Simulation summary

- Mn$_{2}$SiTe$_{4}$ (space group Pnma): r2SCAN+rVV10 (remark: the magnetic order is undecided) largest site-resolved magnetic moment 4.40 Bohr magnetons, μ$_{0M}$ 0.00 T, FM stabilisation energy against the most favourable competing order -61 meV per magnetic atom
- Co6Ni4Pd3Cu11 (space group P4mm): r2SCAN (remark: the magnetic order is undecided) largest site-resolved magnetic moment 2.02 Bohr magnetons, μ$_{0M}$ 0.57 T, absolute value of the spin polarization at E$_{F}$ 45 %, FM stabilisation energy against the most favourable competing order 0.0 meV per magnetic atom
- Mn4(SeO3)3(TeO3) (space group Pm): r2SCAN+U largest site-resolved magnetic moment 4.26 Bohr magnetons, μ$_{0M}$ 0.00 T, FM stabilisation energy against the most favourable competing order -15 meV per magnetic atom
- CoPd$_{4}$Ga$_{3}$ (space group Pbam): r2SCAN largest site-resolved magnetic moment 1.70 Bohr magnetons, μ$_{0M}$ 0.00 T, absolute value of the spin polarization at E$_{F}$ 0.00 %, FM stabilisation energy against the most favourable competing order -22 meV per magnetic atom
- Ag$_{2}$InSbO$_{6}$ (space group Pn$\bar{3}$): r2SCAN+rVV10 (remark: the magnetic order is undecided) largest site-resolved magnetic moment 0.31 Bohr magnetons, μ$_{0M}$ 0.10 T, absolute value of the spin polarization at E$_{F}$ 100 %, FM stabilisation energy against the most favourable competing order 3 meV per magnetic atom
- TiVN$_{2}$ (space group Fd$\bar{3}$m): r2SCAN largest site-resolved magnetic moment 1.40 Bohr magnetons, μ$_{0M}$ 0.00 T, absolute value of the spin polarization at E$_{F}$ 0.00 %, FM stabilisation energy against the most favourable competing order -156.9 meV per magnetic atom
- La$_{2}$NiSnS$_{6}$ (space group P2$_{1}$/c): r2SCAN+rVV10 largest site-resolved magnetic moment 1.37 Bohr magnetons, μ$_{0M}$ 0.00 T, FM stabilisation energy against the most favourable competing order -27 meV per magnetic atom
- Na$_{2}$La$_{2}$TaV$_{3}$O$_{12}$ (space group C2): r2SCAN largest site-resolved magnetic moment 1.14 Bohr magnetons, μ$_{0M}$ 0.00 T, FM stabilisation energy against the most favourable competing order -2 meV per magnetic atom